Simulation summary

B1 Ge3 Hf5(11-20) slab in P6_3/mcm, No. 193 by r²SCAN → work function Φ 4.36 eV
F2 O1 S1 in P2_12_12_1, No. 19 by BSE on r2SCAN → linear dichroism at the S 1s absorption edge 1.58 Mb, BSE core-exciton binding energy of the first S K-edge peak 6.9 eV